Calculated properties

The band of the Si-O stretch of OH bonded to Si (2 modes per cell) at the reacting site after the step O-H* + Si(nPr)(OMe)3 → O-Si(nPr)(OMe)2* + MeOH on amorphous SiO$_{2}$ with a surface OH density of 4.1 nm⁻² (A$_{cell}$ = 1.5 nm²) was studied in PBEsol (remark: one small patch, and a learned potential made the glass; another conformer than in r2SCAN+rVV10; the product may have lower forms), where its mean bond distance of the stretching bonds equals 1.624 Å.

Within rev-vdW-DF2, the band of the antisymmetric Al-N stretch of N bonded to two Al and two C (mixed with the skeletal bend at N bonded to two Al and two C; one mode per cell) at the reacting site before the step SiMe3* → SiMe2* + Me* (earlier: SiMe3(NMe2) dissociates at its bond to NMe2) on clean Al(111) (A$_{cell}$ = 1.1 nm²) is found to have a mean bond distance of the stretching bonds of 2.046 Å.

Within PBEsol, the band of the Si-C stretch of CH3 bonded to Si (mixed with the rock of CH3 bonded to Si; 2 modes per cell) at the reacting site after the step O-H* + O-SiMe2(NMe2)* → (O)2SiMe2* + HNMe2 (earlier: SiMe2(NMe2)2 binds at O-H and loses NMe2 as HNMe2) on amorphous InGaZnO4 with 6.9 OH per nm² (1.2 nm² cell) (remark: one small patch, and a learned potential made the glass; the product may have lower forms) is found to have a mean bond distance of the stretching bonds of 1.875 Å.

Within rev-vdW-DF2, the band of the C-C stretch of CH3 bonded to C (2 modes per cell) at the reacting site after the step ZnEt2 → ZnEt* + Et* on (2×2)-O/Ru(0001), 0.25 ML in hcp hollow sites (A$_{cell}$ = 1.0 nm²) (remark: the product may have lower forms) is found to have a mean bond distance of the stretching bonds of 1.524 Å.